(100)-oriented D022 TaNi<sub>3</sub> surface (space group I4/mmm, #139), 3.6 Å slab by r2SCAN+rVV10 => workfunction 4.67 eV
Fe2Pd6Cu (space group Fmmm), (100) surface, 7.8 Å film by r²SCAN => workfunction 4.76 eV
(101)-oriented In2 Pd1 Sn4 Sr2 surface (space group I4/mmm, #139), 17.0 Å slab by vdW-DF-C09 => workfunction 3.60 eV
Ag5Al, (11-20) film, about 9 Å thick ({110} on the underlying cubic axes) by MS-B86bl => workfunction 4.11 eV
YZr4Ru5 (space group P4/mmm), (110) surface, 9.2 Å film by r2SCAN+rVV10 => workfunction 4.22 eV
(010)-oriented C4 N1 Zr5 surface (space group Immm, #71), 9.3 Å slab by HSE => workfunction 3.44 eV
Au5In (space group P2/m), (110) surface, 8.5 Å film by r²SCAN (remark: doubtful: the cells may differ in a second way, such as a distortion that only some of them made, so their differences needn't come from the stated change) => workfunction 4.73 eV
(001)-oriented Bi2 Ca3 Pd4 surface (space group C2/m, #12), 8.9 Å slab by HSE (remark: doubtful) => workfunction 2.52 eV
Sc4In2O (space group I4/mmm), (001) surface, 22.6 Å film by HSE (remark: doubtful) => workfunction 3.50 eV
Ni2 P1 Pd1, (010) thin film, thickness ≈ 8 Å, indices referred to the ordered cell by rev-vdW-DF2 => workfunction 4.85 eV
(10-10)-oriented Al1 Co1 Ti1 surface (space group P6<sub>3</sub>/mmc, #194), 10.8 Å slab by GGA-PBEsol => workfunction 3.49 eV
(110)-oriented Al5 Ta1 Ti4 surface (space group P4/mmm, #123), 7.9 Å slab by r2SCAN+SOC => workfunction 4.11 eV
Nb4VGa3 (space group I4/mcm), (101) surface, 4.4 Å film by r2SCAN+SOC => workfunction 3.92 eV
(100)-oriented As2 Ba1 Fe1 Rh1 surface (space group I-4m2, #119), 7.9 Å slab by mTASK => workfunction 3.06 eV
(100)-oriented In1 Pd2 Ti2 surface (space group P4/mbm, #127), 14.7 Å slab by r2SCAN+SOC => workfunction 3.90 eV
Si1 Te1 V1 (space group P4/nmm, #129), ultrathin sheet, 2 monolayers by HSE06+D3(BJ) => workfunction 4.52 eV
TaRhAl2 (space group P4/mmm), (110) surface, 4.1 Å film by r²SCAN => workfunction 4.33 eV
(110)-oriented Fe1 Ta2 V1 surface (space group Fm-3m, #225), 4.3 Å slab by HSE => workfunction 4.55 eV
Nb4Mo (space group I4/m), (101) surface, 8.8 Å film by optB88-vdW => workfunction 3.32 eV
Mg7Sn (space group I4/mmm), (100) surface, 8.9 Å film by HSE => workfunction 3.74 eV
Hf4AlP (space group I422), (100) surface, 9.8 Å film by HISS => workfunction 3.08 eV
ordered Cd<sub>0.5</sub>Hg<sub>0.5</sub>Te, copper on the mercury site in a sheet, 1 in every 8 substituted by r²SCAN (remark: doubtful) => workfunction 5.22 eV
(100)-oriented Au1 La1 Pt1 Si2 surface (space group P4/nmm, #129), 8.6 Å slab by r2SCAN+SOC => workfunction 4.16 eV
CoPt2Ni (space group P4/mmm), (110) surface, 7.5 Å film by MVS => workfunction 4.95 eV